[r²SCAN] NaMnSe2 (R-3m): E_f = -1.0 eV per atom
[HSE] TbBiO3 (R3c): E_f = -2.4 eV per atom